Computed values

AgCuZnSiTeSe3 (No. 1) by r2SCAN+D4 → mixing energy relative to AgCuZnSiSe4 and AgCuZnSiTe4 in the I-4 structure 11.35 meV per atom